According to TPSS, tetragonal AuCu$_3$Ag$_4$Sb$_4$ in I$\bar{4}$2m (remark: doubtful: it includes the strain energy of another functional's geometry) has an energy of mixing from AgCuSb and AgAuSb in the P4/nmm structure of 5.418 meV/atom.